DFT results

1. AlEt3 adsorbed on bare In0.5Ga0.5As(110), coverage 0.69 per nm², intact: r²SCAN+rVV10 (remark: the alloy is an ordered stand-in) shortest adsorbate–surface Al–As distance 2.52 Å, shortest adsorbate–surface C–Ga distance 2.07 Å, largest Al-C bond length change upon adsorption 0.353 Å